DFT results

At the MACE-MPA-0+D3(BJ) (machine-learned potential) level, trigonal BaMg₂P₂ (space group P3̄m1) (+2.4% biaxial strain in the (10-10) plane) shows an energy relative to the unstrained structure of 10.14 meV atom⁻¹ and a mean in-plane normal stress in the tension-positive convention of 2.715 GPa. According to PET-OMAD-S (machine-learned potential), monoclinic ordered Sc₀.₈Al₀.₂N (space group C2/m) (+1.5% biaxial strain in the (010) plane) has an energy relative to the unstrained structure of 6.871 meV atom⁻¹ and a mean in-plane normal stress in the tension-positive convention of 6.762 GPa. According to GFN1-xTB (tight binding), rhombohedral ordered Ge₀.₂₅Si₀.₇₅ (space group R3m) (+1% biaxial strain in the (0001) plane) has an energy relative to the unstrained structure of 2.331 meV atom⁻¹ and a mean in-plane normal stress in the tension-positive convention of 1.643 GPa. At the MACE-MPA-0 (machine-learned potential) level, monoclinic ordered Zr₀.₅Ti₀.₅Si (space group P2₁/m) (+1.6% biaxial strain in the (001) plane, other dimensions held) shows an energy relative to the unstrained structure of 8.993 meV atom⁻¹ and a mean in-plane normal stress in the tension-positive convention of 5.325 GPa.